Calculations on solute Cr atoms in W2C (No. 162) (element-rich limits at μi = μi(pure element) or where a vacancy formation energy reaches zero, other compounds neglected) with PBEsol on r²SCAN geometries (remark: the same calculation in r2SCAN missed its lab check) yield an equilibrium activation energy of diffusion by W vacancies, from its most stable site (W-rich) of 4.21 eV and an equilibrium activation energy of diffusion by W vacancies, from its most stable site (C-rich) of 4.10 eV.